AM05 predicts that ordered TaSi1.5Ge0.5 (space group Amm2, no. 38) has a formation energy of -0.47 eV/atom.
DFT-PBEsol predicts that VO2 (vanadium oxide) (space group P3_121, no. 152) has a net magnetic moment of 0.33 μB/atom.